(11-20) RbAu3Si surface in R3m, #160, 10.2 Å slab; SevenNet-0 (machine-learned potential); surface energy σ: 0.39 J/m^2